DFT results

* gaseous NbH3, name: niobium trihydride: ωB97X-D3(BJ) (remark: a structure keeps a stray imaginary mode) distance from the niobium centre to a ligand hydrogen atom 1.790 Å, H-Nb-H bond angle 120 degrees
* vapor-phase ligand metathesis of NbBr5 with AlH(CH3)2 giving NbHBr4 and Al(CH3)2Br: ωB97X-D3(BJ) interatomic distance R(Nb-H) of the newly created bond in the first product 1.69 Å, Mayer's bond order for the new niobium-hydrogen bond in the first-listed product 0.94, Hirshfeld atomic charge of niobium in product 1 0.59 e, new Al–Br bond length in the second product 2.27 Å, MBO of the newly formed Al–Br bond in product 2 1.12, Hirshfeld charge on Al in the second product 0.55 e
* vapor-phase ligand metathesis of NbI5 with Si2H6 giving NbHI4 and SiH3SiH2I: ωB97X-D3(BJ) interatomic distance R(Nb-H) of the newly created bond in the first product 1.69 Å, Mayer's bond order for the new niobium-hydrogen bond in the first-listed product 0.92, Hirshfeld atomic charge of niobium in product 1 0.45 e, new Si–I bond length in the second product 2.43 Å, MBO of the newly formed Si–I bond in product 2 1.12, Hirshfeld atomic charge of silicon at the reaction centre in the second product 0.19 e
* vapor-phase ligand metathesis of Nb(CH3O)5 with AlH3 giving NbH(CH3O)4 and AlH2(CH3O): ωB97X-D3(BJ) interatomic distance R(Nb-H) of the newly created bond in the first product 1.77 Å, Mayer's bond order for the new niobium-hydrogen bond in the first-listed product 0.95, Hirshfeld atomic charge of niobium in product 1 0.90 e, new Al–O bond length in the second product 1.69 Å, MBO of the newly formed Al–O bond in product 2 1.17, Hirshfeld charge on Al in the second product 0.56 e
* gas-phase ligand exchange NbH3Cp2 + SiH3N(CH3)2 → NbH2(N(CH3)2)Cp2 + SiH4: ωB97X-D3(BJ) length of the first reactant's niobium–hydrogen bond undergoing reaction 1.74 Å, MBO of the reacting Nb–H bond in reactant 1 0.85, Nb Hirshfeld charge (first reactant) 0.41 e, length of the reacting Si–N bond in the second reactant 1.72 Å, Mayer bond order of the reacting Si-N bond in the second reactant 1.11, Hirshfeld charge on Si in the second reactant 0.34 e
* gas-phase ligand exchange Nb((CH3)3CN)(N(CH3)2)3 + AlH3 → NbH((CH3)3CN)(N(CH3)2)2 + AlH2(N(CH3)2): ωB97X-D3(BJ) interatomic distance R(Nb-H) of the newly created bond in the first product 1.81 Å, Mayer's bond order for the new niobium-hydrogen bond in the first-listed product 0.94, Hirshfeld atomic charge of niobium in product 1 0.69 e, new Al–N bond length in the second product 1.77 Å, MBO of the newly formed Al–N bond in product 2 1.20, Hirshfeld charge on Al in the second product 0.49 e
* the gas-phase ligand exchange Nb(CH3)3Cl2 + Si2H6 → NbH(CH3)3Cl + SiH3SiH2Cl: ωB97X-D3(BJ) interatomic distance R(Nb-H) of the newly created bond in the first product 1.72 Å, Mayer's bond order for the new niobium-hydrogen bond in the first-listed product 0.94, Hirshfeld atomic charge of niobium in product 1 0.75 e, new Si–Cl bond length in the second product 2.06 Å, MBO of the newly formed Si–Cl bond in product 2 1.11, Hirshfeld atomic charge of silicon at the reaction centre in the second product 0.25 e
* reactant complex of the gas-phase ligand exchange NbH3Cp2 + Al(CH3)3 → NbH2(CH3)Cp2 + AlH(CH3)2, S = 0: ωB97X-D3(BJ) Nb-H bond length (bond that breaks during the reaction) 1.76 Å, bond order (Mayer) of the Nb–H bond broken on going from reactants to products 0.67, Al-C bond length (bond that breaks during the reaction) 1.98 Å, bond order (Mayer) of the Al–C bond broken on going from reactants to products 1.05, distance between the Nb and C atoms that become bonded in the reaction 4.00 Å, niobium-carbon bond order from Mayer analysis for the bond that the reaction forms 0.00
* the gas-phase ligand exchange Nb(N(CH3)2)5 + AlH3 → NbH(N(CH3)2)4 + AlH2(N(CH3)2): ωB97X-D3(BJ) interatomic distance R(Nb-H) of the newly created bond in the first product 1.74 Å, Mayer's bond order for the new niobium-hydrogen bond in the first-listed product 0.91, Hirshfeld atomic charge of niobium in product 1 0.76 e, new Al–N bond length in the second product 1.77 Å, MBO of the newly formed Al–N bond in product 2 1.20, Hirshfeld charge on Al in the second product 0.49 e
* gas-phase abstraction NbH3Cp2 + H → NbH2Cp2 + H2: ωB97X-D3(BJ) length of the first reactant's niobium–hydrogen bond undergoing reaction 1.74 Å, MBO of the reacting Nb–H bond in reactant 1 0.85, Nb Hirshfeld charge (first reactant) 0.41 e